Simulation summary

When ordered In0.5Ga0.5S (Pmn21) is calculated with PET-OMAD-S (machine-learned potential), the bulk modulus K is 32 GPa.